Q: What does r²SCAN+rVV10 give for the reaction O-AlMeCl* + O3 → O-AlCl(OOOMe)* (oxidant's insertion; following O-H* + AlMe2Cl → O-AlMeCl* + CH4; the grafted Al is bonded to one O and two OH of the surface) on hydroxylated α-Al2O3(0001) surface (15.3 bridging OH nm⁻²) (cell cross-section 1.37 nm² parallel to the surface) (remark: the saddle covers only a later part of the step)?
A: The Bader charge of the reacting Al atom at the transition state is 2.58 e and the Bader charge of the reacting C atom at the transition state is -0.06 e.